Calculated properties

Q: What does HSE06 on r²SCAN geometries give for a Ga atom (bonded to 4 O at 1.80 to 1.89 Å) (the lower in coupling of 2 such) in amorphous phase of In-Ga-Zn-O with 2:2:1 cation stoichiometry (defect-free, quenched sample 2) (remark: such values missed their lab check; a learned potential made the glass)?
A: The ⁷¹Ga quadrupolar coupling constant C_Q is -25.6 MHz.

Q: What does r²SCAN give for a Ga atom (bonded to 4 O; 3.89 Å from the defect) at an O vacancy holding one H (charge +1; as H on metal; the missing O was bonded to 1 In and 2 Ga; nearest metals Ga at 1.7 Å, In at 2.2 Å, Ga at 2.5 Å, Zn at 3.0 Å and Ga at 3.5 Å) in amorphous InGaZnO4 of low density (5.53 g/cm³) (remark: such values missed their lab check; a learned potential made the glass)?
A: The ⁷¹Ga quadrupolar coupling constant C_Q is -10.3 MHz and the η_Q is 0.45.

Q: What does r²SCAN give for a Ga atom (bonded to 4 O; 3.97 Å from the defect) at an O vacancy (charge 0; the missing O was bonded to 2 Ga and 1 Zn; nearest metals Ga at 1.5 Å, Ga at 1.8 Å, Ga at 3.2 Å, Zn at 3.3 Å and Zn at 3.4 Å) in amorphous phase of In-Ga-Zn-O with 1:1:2 cation stoichiometry (remark: such values missed their lab check; a learned potential made the glass; includes a lasting rearrangement of the glass)?
A: The ⁷¹Ga quadrupolar coupling constant C_Q is -25.3 MHz and the η_Q is 0.51.

Task: estimate the LAK on r²SCAN geometries result for a Ga atom (bonded to 4 O; 3.97 Å from the defect) at interstitial H (charge -1; as a hydroxyl; nearest metals Ga at 2.6 Å, Ga at 2.6 Å, Ga at 2.8 Å, Ga at 2.9 Å and Ga at 3.1 Å) in amorphous Ga2O3 (remark: such values missed their lab check; a learned potential made the glass; metals trap two of the electrons, and in HSE06 such forms are almost never as stable as charge +1; includes a lasting rearrangement of the glass).
Answer: ⁷¹Ga quadrupolar coupling constant C_Q 27.0 MHz

Q: What does LAK on r²SCAN geometries give for a Ga atom (bonded to 5 O; 3.18 Å from the defect) at interstitial H (charge -1; as H on metal; nearest metals In at 1.9 Å, In at 2.0 Å, Zn at 2.8 Å, In at 2.9 Å and Ga at 3.2 Å) in amorphous phase of In-Ga-Zn-O with 1:4:1 cation stoichiometry (remark: such values missed their lab check; a learned potential made the glass; usually not the lowest form at this charge)?
A: The ⁷¹Ga quadrupolar coupling constant C_Q is 21.5 MHz.

Q: What does r²SCAN give for a Ga atom (bonded to 5 O at 1.85 to 2.09 Å) (the higher in coupling of 2 such) in amorphous phase of In-Ga-Zn-O with 1:2:1 cation stoichiometry (defect-free, quenched sample 2) (remark: such values missed their lab check; a learned potential made the glass)?
A: The ⁷¹Ga quadrupolar coupling constant C_Q is 12.7 MHz and the η_Q is 0.47.

Q: What does HSE06 on r²SCAN geometries give for a Ga atom (bonded to 5 O; to 4 O without the defect; 2.54 Å from the defect) at interstitial H (charge +1; as a hydroxyl; nearest metals Ga at 2.5 Å, Zn at 2.7 Å, In at 2.8 Å, Ga at 3.4 Å and Ga at 3.4 Å) in amorphous phase of In-Ga-Zn-O with 1:3:2 cation stoichiometry (remark: such values missed their lab check; a learned potential made the glass)?
A: The ⁷¹Ga quadrupolar coupling constant C_Q is -5.5 MHz.

Q: What does HSE06 on r²SCAN geometries give for a Ga atom (bonded to 5 O; 3.71 Å from the defect) at an O vacancy holding one H (charge -1; as H on metal; the missing O was bonded to 1 In and 2 Ga; nearest metals Ga at 1.9 Å, Ga at 2.0 Å, In at 2.2 Å, In at 3.1 Å and Ga at 3.2 Å) in indium gallium oxide (amorphous, 1 In per 1 Ga) (remark: such values missed their lab check; a learned potential made the glass; it may ionize in a larger cell; metals trap two of the electrons, and in HSE06 such forms are almost never as stable as charge +1)?
A: The ⁷¹Ga quadrupolar coupling constant C_Q is 17.9 MHz.

Task: estimate the HSE06 on r²SCAN geometries result for a Ga atom (bonded to 4 O; 3.28 Å from the defect) at an O vacancy holding two H (charge 0; as two H on metals; the missing O was bonded to 2 In and 1 Zn; nearest metals In at 2.0 Å, Zn at 2.3 Å, In at 2.4 Å, Ga at 2.8 Å and Ga at 3.4 Å) in amorphous phase of In-Ga-Zn-O with 3:2:1 cation stoichiometry (remark: such values missed their lab check; a learned potential made the glass; the sign means little, as η is near 1).
Answer: ⁷¹Ga quadrupolar coupling constant C_Q 10.9 MHz

Q: What does LAK on r²SCAN geometries give for a Ga atom (bonded to 5 O; 4.00 Å from the defect) at interstitial H (charge -1; as a hydroxyl; nearest metals Zn at 2.3 Å, Ga at 2.3 Å, Zn at 2.6 Å, Zn at 2.7 Å and In at 2.7 Å) in amorphous phase of In-Ga-Zn-O with 4:2:3 cation stoichiometry (remark: such values missed their lab check; a learned potential made the glass; metals trap two of the electrons, and in HSE06 such forms are almost never as stable as charge +1)?
A: The ⁷¹Ga quadrupolar coupling constant C_Q is 15.3 MHz.

Q: What does r²SCAN with semicore states give for a Ga atom (bonded to 4 O at 1.81 to 1.91 Å) in amorphous phase of In-Ga-Zn-O with 3:1:2 cation stoichiometry (defect-free, quenched sample 7) (remark: such values missed their lab check; a learned potential made the glass)?
A: The ⁷¹Ga quadrupolar coupling constant C_Q is 27.0 MHz.

Task: estimate the HSE06 on r²SCAN geometries result for a Ga atom (bonded to 4 O; 3.89 Å from the defect) at interstitial H (charge -1; as H on metal; nearest metals Zn at 1.6 Å, Zn at 1.7 Å, Zn at 2.9 Å, Ga at 3.0 Å and Zn at 3.2 Å) in gallium zinc oxide (amorphous, 1 Ga per 2 Zn) (remark: such values missed their lab check; a learned potential made the glass; usually not the lowest form at this charge).
Answer: ⁷¹Ga quadrupolar coupling constant C_Q -10.4 MHz